Relaxed structures from a DFT study of Ta at the Σ9 (114)[1-10] symmetric tilt grain boundary in bcc W

They can include metastable forms and reference structures, such as a clean host or a free molecule. Learned potentials proposed many of the starting structures, and made any amorphous part.

A slab (TaW135), relaxed in r2SCAN with the first 16 atoms held:
136
Lattice="8.9633 0 0 0 9.507 0 0 0 37.62" pbc="T T F"
W 1.118 1.803 18.178
W 5.6 1.803 18.178
W 3.359 6.556 18.178
W 7.84 6.556 18.178
W 3.359 2.422 19.539
W 7.84 2.422 19.539
W 1.118 7.175 19.539
W 5.6 7.175 19.539
W 1.118 4.515 19.801
W 5.6 4.515 19.801
W 3.359 9.269 19.801
W 7.84 9.269 19.801
W 1.118 1.886 20.932
W 5.6 1.886 20.932
W 3.359 6.64 20.932
W 7.84 6.64 20.932
W 3.363 2.382 6.508
W 7.824 2.381 6.508
W 1.11 6.976 6.509
W 5.593 7.101 6.511
Ta 1.113 0.162 7.03
W 7.829 4.908 7.149
W 5.595 0.118 7.152
W 3.36 4.908 7.15
W 1.115 2.863 7.775
W 5.596 2.863 7.784
W 3.34 7.602 7.782
W 7.852 7.601 7.782
W 3.368 0.755 8.511
W 7.823 0.755 8.511
W 1.114 5.489 8.536
W 5.596 5.504 8.518
W 3.357 3.418 9.325
W 7.837 3.419 9.325
W 1.115 8.169 9.313
W 5.597 8.172 9.316
W 1.115 1.288 10.032
W 5.597 1.294 10.054
W 3.359 6.049 10.059
W 7.834 6.048 10.059
W 1.115 3.92 10.808
W 5.597 3.923 10.801
W 3.356 8.679 10.797
W 7.838 8.679 10.797
W 3.355 1.802 11.534
W 7.839 1.802 11.534
W 1.115 6.56 11.53
W 5.596 6.556 11.536
W 3.355 4.45 12.293
W 7.839 4.45 12.293
W 1.116 9.204 12.291
W 5.597 9.204 12.286
W 1.117 2.34 13.039
W 5.598 2.34 13.041
W 3.357 7.096 13.043
W 7.839 7.096 13.043
W 3.357 0.227 13.773
W 7.84 0.227 13.772
W 1.117 4.98 13.777
W 5.598 4.981 13.774
W 3.357 2.86 14.521
W 7.839 2.86 14.521
W 1.116 7.614 14.518
W 5.598 7.615 14.521
W 1.116 0.735 15.263
W 5.598 0.735 15.262
W 3.357 5.49 15.262
W 7.838 5.49 15.262
W 1.116 3.398 16.027
W 5.598 3.398 16.027
W 3.357 8.152 16.029
W 7.839 8.152 16.028
W 3.357 1.264 16.786
W 7.839 1.264 16.786
W 1.116 6.017 16.789
W 5.598 6.017 16.787
W 3.359 3.976 17.466
W 7.84 3.976 17.466
W 1.118 8.73 17.465
W 5.6 8.73 17.466
W 3.359 4.044 21.601
W 7.841 4.044 21.601
W 1.118 8.797 21.601
W 5.6 8.798 21.601
W 3.358 1.349 22.344
W 7.84 1.349 22.344
W 1.117 6.103 22.343
W 5.599 6.103 22.344
W 1.117 3.485 23.084
W 5.599 3.485 23.084
W 3.358 8.238 23.084
W 7.84 8.238 23.084
W 1.118 0.825 23.851
W 5.6 0.825 23.851
W 3.359 5.578 23.851
W 7.841 5.578 23.851
W 3.359 2.948 24.574
W 7.84 2.948 24.574
W 1.118 7.702 24.574
W 5.599 7.702 24.574
W 3.358 0.308 25.321
W 7.84 0.308 25.321
W 1.117 5.062 25.321
W 5.599 5.062 25.321
W 1.116 2.42 26.071
W 5.598 2.42 26.072
W 3.357 7.173 26.072
W 7.839 7.173 26.072
W 3.357 4.537 26.822
W 7.839 4.537 26.822
W 1.117 9.29 26.822
W 5.598 9.29 26.822
W 3.357 1.912 27.557
W 7.838 1.912 27.557
W 1.116 6.666 27.557
W 5.598 6.666 27.557
W 1.117 4.037 28.29
W 5.599 4.037 28.29
W 3.358 8.791 28.29
W 7.839 8.791 28.29
W 1.116 1.366 29.101
W 5.598 1.366 29.101
W 3.357 6.12 29.101
W 7.838 6.12 29.101
W 3.357 3.467 29.841
W 7.839 3.467 29.841
W 1.117 8.221 29.841
W 5.598 8.221 29.841
W 3.355 0.739 30.454
W 7.837 0.739 30.454
W 1.114 5.492 30.454
W 5.596 5.492 30.454
W 1.114 2.982 31.11
W 5.596 2.982 31.11
W 3.355 7.735 31.11
W 7.836 7.735 31.11

A slab (TaW135), relaxed in r2SCAN with the first 16 atoms held:
136
Lattice="8.9633 0 0 0 9.507 0 0 0 37.62" pbc="T T F"
W 1.118 1.803 18.178
W 5.6 1.803 18.178
W 3.359 6.556 18.178
W 7.84 6.556 18.178
W 3.359 2.422 19.539
W 7.84 2.422 19.539
W 1.118 7.175 19.539
W 5.6 7.175 19.539
W 1.118 4.515 19.801
W 5.6 4.515 19.801
W 3.359 9.269 19.801
W 7.84 9.269 19.801
W 1.118 1.886 20.932
W 5.6 1.886 20.932
W 3.359 6.64 20.932
W 7.84 6.64 20.932
W 3.351 2.368 6.505
W 7.833 2.368 6.505
W 1.11 7.121 6.505
W 5.592 7.121 6.505
W 1.113 0.128 7.159
W 5.595 0.128 7.159
W 3.354 4.881 7.159
W 7.836 4.881 7.159
W 1.115 2.857 7.776
W 5.596 2.857 7.775
W 3.356 7.61 7.776
W 7.837 7.611 7.776
W 3.355 0.754 8.51
W 7.837 0.754 8.51
W 1.114 5.508 8.511
W 5.596 5.508 8.511
W 3.357 3.424 9.322
W 7.838 3.424 9.322
W 1.116 8.177 9.322
W 5.597 8.177 9.322
W 1.115 1.3 10.057
W 5.596 1.3 10.057
W 3.356 6.053 10.057
W 7.837 6.053 10.057
W 1.115 3.927 10.799
W 5.597 3.927 10.799
W 3.356 8.68 10.799
W 7.838 8.68 10.799
W 3.356 1.804 11.534
W 7.837 1.804 11.534
W 1.115 6.557 11.534
W 5.596 6.557 11.534
W 3.356 4.452 12.29
W 7.838 4.452 12.29
W 1.116 9.205 12.29
W 5.597 9.205 12.29
W 1.117 2.344 13.044
W 5.598 2.344 13.044
W 3.357 7.097 13.044
W 7.839 7.097 13.044
W 3.358 0.229 13.773
W 7.839 0.229 13.773
W 1.117 4.982 13.773
W 5.599 4.982 13.773
W 3.357 2.862 14.521
W 7.839 2.862 14.521
W 1.116 7.616 14.521
W 5.598 7.616 14.521
W 1.116 0.737 15.262
W 5.598 0.737 15.263
W 3.357 5.491 15.262
W 7.838 5.491 15.262
W 1.116 3.4 16.029
W 5.598 3.4 16.029
W 3.357 8.154 16.029
W 7.838 8.154 16.029
W 3.357 1.264 16.787
W 7.839 1.265 16.787
W 1.116 6.018 16.787
W 5.598 6.018 16.787
W 3.359 3.977 17.466
W 7.84 3.977 17.466
W 1.118 8.731 17.467
W 5.599 8.73 17.467
W 3.359 4.044 21.601
W 7.841 4.044 21.601
W 1.118 8.797 21.599
W 5.599 8.797 21.601
W 3.358 1.348 22.343
W 7.84 1.348 22.344
W 1.117 6.101 22.345
W 5.599 6.101 22.345
W 1.117 3.483 23.084
W 5.598 3.483 23.084
W 3.358 8.237 23.084
W 7.839 8.237 23.084
W 3.358 5.576 23.849
W 7.84 5.576 23.849
W 1.118 0.824 23.852
W 5.599 0.823 23.85
W 3.358 2.947 24.574
W 7.84 2.947 24.574
W 1.117 7.7 24.573
W 5.599 7.7 24.574
W 3.357 0.306 25.321
W 7.839 0.306 25.321
W 1.116 5.059 25.325
W 5.598 5.059 25.323
W 1.116 2.42 26.071
W 5.597 2.418 26.073
W 3.356 7.17 26.072
W 7.838 7.17 26.072
W 3.354 4.535 26.82
W 7.84 4.534 26.82
W 1.116 9.289 26.821
W 5.597 9.287 26.821
W 3.358 1.909 27.553
W 7.835 1.909 27.553
W 1.115 6.665 27.554
W 5.597 6.66 27.558
W 1.115 4.026 28.312
W 5.597 4.032 28.294
W 3.358 8.783 28.29
W 7.837 8.783 28.29
W 1.115 1.353 29.089
W 5.596 1.358 29.102
W 3.357 6.117 29.101
W 7.837 6.118 29.102
W 3.371 3.463 29.828
W 7.822 3.463 29.828
W 1.116 8.21 29.843
W 5.597 8.214 29.839
W 1.112 5.524 30.447
W 3.353 0.741 30.451
W 7.837 0.741 30.451
W 5.594 5.497 30.462
W 5.594 2.982 31.11
W 3.357 7.731 31.112
W 7.832 7.731 31.112
Ta 1.112 2.925 31.206

A slab (TaW135), relaxed in r2SCAN with the first 16 atoms held:
136
Lattice="8.9633 0 0 0 9.507 0 0 0 37.62" pbc="T T F"
W 1.118 1.803 18.178
W 5.6 1.803 18.178
W 3.359 6.556 18.178
W 7.84 6.556 18.178
W 3.359 2.422 19.539
W 7.84 2.422 19.539
W 1.118 7.175 19.539
W 5.6 7.175 19.539
W 1.118 4.515 19.801
W 5.6 4.515 19.801
W 3.359 9.269 19.801
W 7.84 9.269 19.801
W 1.118 1.886 20.932
W 5.6 1.886 20.932
W 3.359 6.64 20.932
W 7.84 6.64 20.932
W 3.35 2.368 6.505
W 7.832 2.368 6.505
W 1.11 7.12 6.505
W 5.591 7.12 6.505
W 1.113 0.127 7.159
W 5.594 0.127 7.159
W 3.353 4.881 7.159
W 7.835 4.881 7.159
W 1.114 2.857 7.776
W 5.596 2.857 7.776
W 3.355 7.61 7.776
W 7.836 7.61 7.776
W 3.354 0.754 8.511
W 7.836 0.754 8.511
W 1.114 5.507 8.511
W 5.595 5.507 8.511
W 3.356 3.423 9.322
W 7.838 3.423 9.323
W 1.115 8.177 9.322
W 5.597 8.177 9.322
W 1.114 1.3 10.057
W 5.596 1.3 10.057
W 3.355 6.053 10.057
W 7.836 6.053 10.057
W 1.115 3.927 10.799
W 5.597 3.927 10.799
W 3.356 8.68 10.799
W 7.837 8.68 10.799
W 3.355 1.804 11.534
W 7.837 1.804 11.534
W 1.114 6.557 11.534
W 5.596 6.557 11.534
W 3.356 4.451 12.291
W 7.838 4.452 12.291
W 1.115 9.205 12.291
W 5.597 9.205 12.291
W 1.116 2.343 13.044
W 5.598 2.343 13.044
W 3.357 7.097 13.045
W 7.839 7.097 13.045
W 3.357 0.229 13.773
W 7.839 0.229 13.774
W 1.117 4.982 13.773
W 5.598 4.982 13.773
W 3.357 2.862 14.521
W 7.839 2.862 14.521
W 1.116 7.615 14.521
W 5.598 7.615 14.521
W 1.116 0.737 15.263
W 5.597 0.737 15.262
W 3.357 5.49 15.262
W 7.838 5.49 15.262
W 1.116 3.4 16.029
W 5.598 3.4 16.029
W 3.357 8.153 16.029
W 7.838 8.153 16.029
W 3.357 1.264 16.787
W 7.839 1.264 16.787
W 1.116 6.018 16.786
W 5.598 6.018 16.786
W 3.359 3.977 17.466
W 7.84 3.977 17.466
W 1.118 8.73 17.467
W 5.599 8.73 17.467
W 3.359 4.045 21.6
W 7.84 4.045 21.6
W 1.118 8.798 21.6
W 5.599 8.798 21.6
W 3.358 1.349 22.344
W 7.839 1.35 22.345
W 1.117 6.103 22.343
W 5.599 6.103 22.343
W 1.117 3.486 23.084
W 5.598 3.486 23.083
W 3.357 8.239 23.083
W 7.839 8.239 23.083
W 1.117 0.826 23.851
W 5.6 0.827 23.851
W 3.358 5.579 23.852
W 7.84 5.579 23.85
W 3.358 2.95 24.574
W 7.84 2.951 24.572
W 1.116 7.704 24.574
W 5.6 7.704 24.574
W 3.357 0.307 25.319
W 7.839 0.312 25.325
W 1.115 5.064 25.32
W 5.599 5.063 25.32
W 1.117 2.42 26.07
W 5.596 2.42 26.07
W 3.357 7.174 26.07
W 7.838 7.176 26.069
W 3.357 4.537 26.822
W 7.838 4.535 26.825
W 1.117 9.29 26.822
W 5.597 9.29 26.822
W 3.356 1.909 27.55
W 7.838 1.907 27.551
W 1.116 6.668 27.556
W 5.597 6.669 27.556
W 1.114 4.037 28.291
W 5.6 4.037 28.291
W 3.357 8.792 28.29
W 7.839 8.788 28.294
W 1.113 1.37 29.108
W 5.599 1.371 29.108
W 3.356 6.13 29.096
W 7.838 6.148 29.099
W 3.356 3.473 29.819
W 1.121 8.226 29.844
W 5.592 8.226 29.845
Ta 7.838 3.481 29.902
W 3.354 0.726 30.462
W 7.836 0.734 30.463
W 1.137 5.482 30.454
W 5.572 5.482 30.455
W 1.218 2.963 31.139
W 5.491 2.962 31.139
W 3.354 7.743 31.116
W 7.835 7.734 31.108

A slab (TaW136), relaxed in r2SCAN with the first 16 atoms held:
137
Lattice="8.9633 0 0 0 9.507 0 0 0 37.62" pbc="T T F"
W 1.118 1.803 18.178
W 5.6 1.803 18.178
W 3.359 6.556 18.178
W 7.84 6.556 18.178
W 3.359 2.422 19.539
W 7.84 2.422 19.539
W 1.118 7.175 19.539
W 5.6 7.175 19.539
W 1.118 4.515 19.801
W 5.6 4.515 19.801
W 3.359 9.269 19.801
W 7.84 9.269 19.801
W 1.118 1.886 20.932
W 5.6 1.886 20.932
W 3.359 6.64 20.932
W 7.84 6.64 20.932
Ta 5.596 4.378 5.685
W 3.328 2.457 6.484
W 7.858 2.453 6.483
W 5.593 7.003 6.485
W 1.107 7.059 6.49
W 3.368 4.94 7.1
W 7.823 4.939 7.1
W 1.112 0.121 7.16
W 5.595 0.1 7.174
W 5.596 2.838 7.79
W 1.113 2.878 7.764
W 3.342 7.611 7.783
W 7.847 7.611 7.783
W 3.351 0.751 8.503
W 7.841 0.751 8.505
W 1.113 5.528 8.533
W 5.595 5.509 8.547
W 3.35 3.421 9.328
W 7.843 3.421 9.327
W 1.115 8.18 9.311
W 5.596 8.177 9.307
W 1.114 1.3 10.05
W 5.595 1.294 10.077
W 3.349 6.053 10.057
W 7.843 6.054 10.057
W 1.115 3.927 10.795
W 5.596 3.921 10.805
W 3.353 8.686 10.788
W 7.841 8.686 10.789
W 3.352 1.807 11.532
W 7.84 1.807 11.532
W 1.114 6.564 11.542
W 5.597 6.56 11.546
W 3.358 4.454 12.292
W 7.836 4.454 12.293
W 1.115 9.207 12.287
W 5.597 9.21 12.282
W 1.116 2.346 13.04
W 5.598 2.349 13.046
W 3.359 7.099 13.046
W 7.836 7.098 13.047
W 3.358 0.23 13.772
W 7.838 0.23 13.771
W 1.116 4.985 13.777
W 5.598 4.983 13.779
W 3.357 2.863 14.52
W 7.838 2.863 14.52
W 1.115 7.619 14.524
W 5.597 7.617 14.525
W 1.116 0.739 15.262
W 5.597 0.737 15.262
W 3.356 5.494 15.262
W 7.839 5.494 15.263
W 1.116 3.403 16.027
W 5.598 3.403 16.029
W 3.355 8.156 16.032
W 7.84 8.156 16.031
W 3.357 1.268 16.785
W 7.839 1.268 16.784
W 1.117 6.019 16.789
W 5.598 6.02 16.785
W 3.358 3.976 17.468
W 7.84 3.977 17.468
W 1.118 8.732 17.467
W 5.599 8.732 17.468
W 3.359 4.044 21.601
W 7.84 4.044 21.601
W 1.118 8.797 21.6
W 5.6 8.798 21.601
W 3.358 1.349 22.343
W 7.84 1.349 22.344
W 1.117 6.102 22.344
W 5.599 6.103 22.344
W 1.117 3.485 23.084
W 5.599 3.485 23.084
W 3.358 8.239 23.084
W 7.84 8.239 23.083
W 1.118 0.824 23.851
W 5.6 0.825 23.851
W 3.359 5.578 23.851
W 7.84 5.578 23.85
W 3.358 2.948 24.574
W 7.84 2.948 24.574
W 1.118 7.702 24.574
W 5.599 7.702 24.574
W 3.358 0.308 25.321
W 7.839 0.308 25.321
W 1.117 5.062 25.321
W 5.599 5.062 25.321
W 1.116 2.42 26.072
W 5.598 2.42 26.072
W 3.357 7.173 26.072
W 7.839 7.173 26.071
W 3.357 4.537 26.822
W 7.839 4.537 26.822
W 1.117 9.29 26.822
W 5.598 9.29 26.822
W 3.357 1.912 27.557
W 7.838 1.912 27.557
W 1.116 6.666 27.557
W 5.598 6.666 27.557
W 1.117 4.037 28.29
W 5.599 4.037 28.29
W 3.358 8.79 28.29
W 7.839 8.79 28.29
W 1.116 1.366 29.102
W 5.598 1.366 29.101
W 3.357 6.12 29.101
W 7.838 6.12 29.101
W 3.357 3.467 29.841
W 7.839 3.467 29.841
W 1.117 8.221 29.841
W 5.598 8.221 29.841
W 3.355 0.738 30.454
W 7.837 0.738 30.454
W 1.114 5.492 30.454
W 5.596 5.492 30.454
W 1.114 2.982 31.11
W 5.596 2.982 31.11
W 3.355 7.735 31.11
W 7.836 7.735 31.11
